Simulation summary

MnLa<sub>2</sub>BaTeS<sub>4</sub> (I4/mcm, No. 140) / HSE06 / theoretical direct band gap: 1.67 eV
ordered SiTe<sub>0.5</sub>S<sub>1.5</sub> (C2, No. 5) / HSE06 / theoretical direct band gap: 3.05 eV / theoretical band gap with SOC: 2.87 eV
HfPbSiO<sub>5</sub> (P-1, No. 2) / HSE06 / theoretical direct band gap: 5.17 eV / theoretical band gap with SOC: 4.64 eV
ordered Ga<sub>0.5</sub>Al<sub>0.5</sub>F<sub>3</sub> (Imma, No. 74) / r2SCAN / theoretical direct band gap: 7.64 eV